DFT results

| Compound | Symmetry | System | Functional | Remark | Result |
|---|---|---|---|---|---|
| monoclinic P21/c Hf0.5Zr0.5O2 doped with 6.25% Sn on the cation sites | - | polar-phase (001) in-plane lattice, ε∥ = -2%, this phase in its lowest-energy epitaxial orientation, single quasirandom Hf15Zr15Sn2O64 supercell | r2SCAN+rVV10 | - | effective coordination number of O 3.4; mean bond length of O 2.114 Å |
| HZO (HfZrO4) | Pc | oxygen divacancy, polar orthorhombic phase, Hf and Zr in alternate (001) planes, charge -1, spin 1/2, on the O site with 2 Hf and 2 Zr at a mean 2.19 Å and the O site with 2 Hf and 2 Zr at a mean 2.19 Å, about C1 symmetry, nucleus: Zr with 5 O at 2.12 to 2.28 Å, with the most spin | r2SCAN on HSE06 geometries | hardly checked against measurements for such a metal; this charge is never the stable one; the orbital term is left out, and may be large; the isotropic part lacks core polarization; in a test radical the isotropic part was over 25% off the all-electron value | axial ⁹¹Zr hyperfine coupling b (A∥ = a + 2b) 8.91 MHz |
| H-transfer step from adsorbed SiH2F2 to the Mo(321) surface, SiH2F2* → SiHF2* + H* | - | - | optB88-vdW//rev-vdW-DF2 | not checked against measurements | reaction energy (each species adsorbed separately) -0.80 eV |
| one K atom on free-standing monolayer 1T-PtSe2 with one Se vacancy in the upper face | - | - | rev-vdW-DF2 on r2SCAN+rVV10 geometries | the same calculation in r2SCAN+rVV10 missed its lab check | binding energy (at its deepest site, against the free atom, positive if bound) 2.62 eV; energy relative to an adatom on the pristine sheet (at its deepest site) -0.84 eV |